Calculated properties

At the DFT (r2SCAN) level, an additional Ar atom in a-WN (mean over cells, most stable site half filled in equilibrium with ideal Ar gas) (remark: not checked against measurements; a most stable site has a host atom moved to another place, and a lower one may have been missed; a learned potential made the glass) shows a log10 of the gas pressure in bar (25 °C) of 71.5, a log10 of the gas pressure in bar (100 °C) of 58.5 and a log10 of the gas pressure in bar (400 °C) of 35.4.